First-principles data

hydroxylated monoclinic HfO2(-111), with 2.3 terminal OH and 2.3 bridging OH per nm², band of the bend of OH bonded to two Hf (mixed with the Hf-O stretch of OH bonded to two Hf; the 2nd highest in wavenumber of 3 such; one mode per cell) at the reacting site before the step O-HfCl3* + H2O → O-HfCl2(OH)* + HCl (earlier: HfCl4 binds at O-H and loses Cl as HCl), 1.3 nm² cell by r2SCAN+rVV10 (remark: less sure, as it couples to atoms that were held) -> fraction of the band's vibrational character from the assigned motion 50 %
reaction (Cp)* → CHCHCHCHCH* on Al/Rh-terminated RhAl(110) by optB88-vdW//rev-vdW-DF2 (remark: the same calculation in rev-vdW-DF2 missed its lab check) -> barrier height from the adsorbed reactant to the transition state 1.70 eV
hydroxylated α-Al2O3(0001), with 15.3 bridging OH per nm², Cl atom (bonded to Si; accepting 2 H bonds from O; one of 2 alike) of intact adsorbed SiH2Cl2, coverage 0.73 per nm² by HSE06 ΔSCF on r2SCAN+rVV10 geometries (remark: not checked against measurements; a bond of the surface opens) -> Cl 2p3/2 binding energy shift relative to Cl bonded to Si in gas-phase SiH₂Cl₂ -3.68 eV
LaCu₄P₃ (space group P4/nmm, No. 129), relaxed using the r2SCAN functional by r2SCAN + Boltzmann transport with a constant mean free path (remark: not checked against measurements) -> transverse Lorentz-force magnetoresistance Δρ/ρ (mean over three axes, B × MFP = 100 T nm) 4.5 %, transverse Lorentz-force magnetoresistance Δρ/ρ (mean over three axes, B × MFP = 1000 T nm) 74 %, longitudinal orbital MR ratio [ρ(B) − ρ(0)]/ρ(0) at Bℓ = 100 T nm, three-axis mean 1.2 %, longitudinal orbital MR ratio [ρ(B) − ρ(0)]/ρ(0) at Bℓ = 1000 T nm, three-axis mean 12 %